Simulation summary

## Sn2GeSi [Pmm2], -0.75% isotropic strain within the (001) plane
GFN1-xTB (tight binding) results
strain energy: 0.786 meV/atom
mean in-plane stress σ∥ (positive = tensile): -0.568 GPa

## MgCdZn2S4 [P-42m], +2% isotropic strain within the (001) plane
mBEEF results
strain energy: 7.372 meV/atom
mean in-plane stress σ∥ (positive = tensile): 1.879 GPa

## scheelite-type yttrium vanadate [I4_1/a], (100) biaxial strain, ε∥ = -3%, ε⊥ = 0
DFT (PBEsol) results
strain energy: 24.00 meV/atom
mean in-plane stress σ∥ (positive = tensile): -11.80 GPa

## wurtzite zinc monosulfide [P6_3mc], -1% isotropic strain within the (10-10) plane
DFT (r2SCAN) results
strain energy: 1.839 meV/atom
mean in-plane stress σ∥ (positive = tensile): -1.440 GPa

## ZnHgTe2 [P3m1], +3% biaxial strain in the (11-20) plane
DFT (PBEsol) results
strain energy: 13.04 meV/atom
mean in-plane stress σ∥ (positive = tensile): 2.235 GPa

## wurtzite MgSe [P63mc], -1% biaxial strain in the (0001) plane
PET-MAD-S 1.6 (machine-learned potential) results
strain energy: 1.228 meV/atom
mean in-plane stress σ∥ (positive = tensile): -0.767 GPa

## ZrAl3-type Pd3In [I4/mmm], +2% biaxial strain in the (100) plane
MS2 results
strain energy: 6.147 meV/atom
mean in-plane stress σ∥ (positive = tensile): 3.279 GPa

## Ti2W3 [R-3m], +2% isotropic strain within the (0001) plane
MACE-MPA-0 (machine-learned potential) results
strain energy: 12.40 meV/atom
mean in-plane stress σ∥ (positive = tensile): 6.135 GPa